Computed values

Formula; Symmetry; System; Theory; Remark; Result
hydrogenated amorphous SiC with 42 atomic percent hydrogen (simulated as Si40C44H60); -; reaction Si-H + CH3OH → Si-OCH3 + H2 of one molecule with one Si-H bond, at one 1.5 Å bond picked for a low transition state and for a low product, with the attacked Si bonded to 1 H and 3 C, and the leaving H to 1 Si; r2SCAN on r2SCAN+rVV10 geometries; "barely checked against measurements; the glass is a bond-switching model; probably about 0.2 eV too low, to judge by coupled cluster on molecules"; "saddle-point energy (isolated molecule + pristine glass taken as zero) 1.74 eV; E_a (from the molecule's lowest state next to the bond) 1.58 eV"
bare Si0.5Ge0.5(100), with buckled dimers (p(2×2)); -; "surface Si atom (bonded to Si and 2 Ge, and to C of the adsorbate; 0.7 Å below the adsorbate-free surface's top heavy atom) beside intact adsorbed CO, coverage 0.82 per nm²"; r2SCAN on r2SCAN+rVV10 geometries; one random arrangement of the alloy; "Si Bader charge (ground state) 0.44 e; Si Bader charge (core-hole state, incl. hole charge) -0.09 e"
amorphous Si3N4 with NH2 and NH surface densities of 4.3 and 4.3 nm⁻²; -; "etch step (*N)2SiF2 + HF(g) + H2O(g) → (*N)SiF3 + *NH + H2O(g) (HF breaking the Si-N back bond, with H2O as the proton's relay; once the site has reacted with 1 HF), cleavage of the 1.71 Å bond of the Si initially coordinated by F at 1.59 and 1.60 Å and N at 1.71 and 1.73 Å, cell area 1.16 nm²"; transition-state theory on rev-vdW-DF2//r2SCAN+rVV10; "r2SCAN+rVV10 missed its lab check on barriers; a proton is already shared or passed in the adsorbed state; its edge-sharing tetrahedra may be unusually reactive; one patch of a glass that a learned potential made; one site of one small amorphous model; the surface is metastable, as it has a lower form"; "log10 k (k in s⁻¹, reaction from the adsorbed state, 25 °C) -9.1; log10 k (k in s⁻¹, reaction from the adsorbed state, 250 °C) 0.2; log10 k (k in s⁻¹, reaction from the adsorbed state, 600 °C) 5.1"
bare Cu(100) surface; -; ordered monolayer of the alcohol C12H26O (R-OH → RO* + ½ H2, R = dodecyl), coverage 5.26 molecules nm⁻², 2 per surface cell; rev-vdW-DF2; "this kind of calculation missed its lab check; such changes were mostly too negative"; ΔΦ -1.23 eV
near-interface Ge vacancy in HfO2/Ge(001); -; 7.5 Å into the Ge from interface 1 (upper Ge(001) face against HfO2), 4 Ge-bonded site, E_F at VBM(Ge), Ge reservoir; HSE06 hybrid DFT; "one site in one model; not checked against measurements"; formation energy, charge state -3 4.10 eV
dimerized Ge(100)-(2×1) with one terminal Ge-Cl bond per dimer atom; -; "etch step (*Ge)GeCl3 + HF(g) → *GeH + GeCl3F(g) (HF breaking the last Ge-Ge back bond; once the site has reacted with 2 Cl2), 1.28 nm² surface cell"; rev-vdW-DF2//r2SCAN+rVV10; "not checked against measurements; includes the strain of a crowded layer"; adsorption energy of the pre-reaction complex (negative if exothermic) -0.35 eV
amorphous hydrogenated silicon-rich nitride (SiN:H) with 13 atomic percent hydrogen (simulation cell Si52N56H16); -; reaction Si-Si + NH3 → Si-NH2 + H-Si of one molecule with one Si-Si bond, representative site, bond length 2.34 Å, first shell of attacked Si: 3 N + 1 Si, first shell of leaving Si: 2 N + 2 Si at 98°, 118°, 121° to the bond; rev-vdW-DF2 on r2SCAN+rVV10 geometries; "the same calculation in r2SCAN+rVV10 missed its lab check on reaction energies; the glass is a bond-switching model; other bonds change too"; energy of reaction from the separated gas molecule and glass, negative when energetically favored 1.23 eV
Sb-site-doped InSb (F-43m) with 4.5×10²⁰ Se atoms per cm³ (3.12% of that sublattice); -; ordered neutral dopants, r2SCAN+rVV10 lattice parameters of the pristine host, spin-orbit coupling neglected; TASK on r2SCAN geometries; not checked against measurements; n/N_D 1
orthorhombic iridium monosilicide (IrSi); Pnma; Cu dissolved, chemical potentials bounded by the elemental phases or spontaneous vacancy formation, competing compounds not considered; r2SCAN meta-GGA; this method missed its lab check; "equilibrium activation energy for diffusion by the Si vacancy mechanism, relative to its most stable site (Ir-rich limit) 2.87 eV; equilibrium E_a for Si-vacancy-assisted diffusion from the ground-state site, Si-rich 7.26 eV"
orthorhombic Sb2Se3; Pnma; interstitial Cl; HSE06 hybrid DFT; the guest may have taken a host atom's site; "shortest Cl–Sb bond length, q = +3 2.54 Å; shortest Cl–Sb bond length, q = +1 2.56 Å"
HZO (HfZrO4); Pc; oxygen vacancy defect adjacent to an yttrium dopant on a zirconium site, polar orthorhombic phase, Hf and Zr in alternate (001) planes, charge 0, spin 1/2, on the O site with 1 Hf and 2 Zr at a mean 2.11 Å, about C1 symmetry, nucleus: Zr with 6 O at 2.01 to 2.25 Å, 3.59 Å from the atom with the most spin; PBEsol on HSE06 geometries; "the isotropic part is numerically unsure by about 3 MHz; the isotropic part lacks core polarization"; ⁹¹Zr Fermi contact term A_iso -38.7 MHz
non-crystalline In–Ga–Zn oxide with [In]:[Ga]:[Zn] = 2:3:1; -; "O atom (bonded to 3 Ga; 3.36 Å from the defect) at an O vacancy holding one H (charge -1; as H on metal; the missing O was bonded to 2 In and 2 Ga; nearest metals In at 1.6 Å, In at 2.1 Å, Ga at 2.2 Å, Ga at 2.3 Å and Zn at 3.4 Å)"; HSE06 on r2SCAN geometries; "such values missed their lab check; a learned potential made the glass; metals trap two of the electrons, and in HSE06 such forms are almost never as stable as charge +1"; oxygen-17 quadrupolar coupling C_Q 4.00 MHz